crystal & case & method & remark & standard deviation of the whole ESR pattern from In, Ga and H hyperfine splittings [mT] & standard deviation of the whole ESR pattern from In, Ga and H hyperfine splittings (without the nucleus that adds most) [mT] & participation ratio of the spin (as a share of a cell of about 170 atoms) \\
\hline
amorphous InGaZnO4 with a low mass density of 4.75 g cm⁻³ & O vacancy holding one H (charge 0; as H on metal; the missing O was bonded to 2 In and 1 Ga; nearest metals Ga at 1.7 Å, In at 2.7 Å, Zn at 3.3 Å, Ga at 3.3 Å and In at 3.4 Å) & LAK on r2SCAN geometries & not checked against measurements; a learned potential made the glass & 711.9 & 9.2 & 0.018 \\